First-principles data

## H2O-mediated scission of the Si-N bond in SiF2-NH of the SiF2NH(SiH2NH) ring (Si3N4 cluster model) in aqueous solution, 3 additional explicit water molecules, pure water, associative mechanism
B3LYP-D4/C-PCM results
remark: this method missed its lab check; ωB97M-V's Si-N barriers are far below those from measured etch rates
increase in Gibbs energy at 25 °C across the pair of points setting the barrier in ωB97M-V: 20.0 kJ/mol

## Ge-Ge bond of the germanium cluster model Ge(OH)3-GeH3 undergoing oxidation by H2O2 plus HCl in aqueous solution, 1 mol dm⁻³ preassociated etchant, 3 further water molecules treated explicitly, oxidation in more than one elementary step
B3LYP-D4/C-PCM results
remark: this method missed its lab check; a lower path may exist; ωB97M-V's barriers for Ge and SiGe are far above those from measured etch rates
increase in Gibbs energy at 25 °C across the pair of points setting the barrier in ωB97M-V: 81.1 kJ/mol

## wet-etch cleavage of the Si-O bond of Si(CH2CH2CF3)(OH)2-OSiH3 by OH⁻ in water (cluster stand-in for a low-k film or silane monolayer), with 3 extra explicit water molecules and 1 M etchant, via an associative route
B3LYP-D4/C-PCM results
remark: this method missed its lab check
increase in Gibbs energy at 25 °C across the pair of points setting the barrier in ωB97M-V: 67.0 kJ/mol